{"formula": "the gas-phase dissociation B(SH)3⁺ → B(SH)2⁺ + SH", "xc": "ωB97M-V//ωB97X-D3(BJ)", "remark": "not checked against measurements", "fragmentation energy at 0 K [eV]": 1.55}
{"formula": "the gas-phase dissociation GaH(OMe)⁺ → Ga(OMe) + H⁺", "xc": "ωB97M-V//ωB97X-D3(BJ)", "remark": "not checked against measurements", "fragmentation energy at 0 K [eV]": 7.38}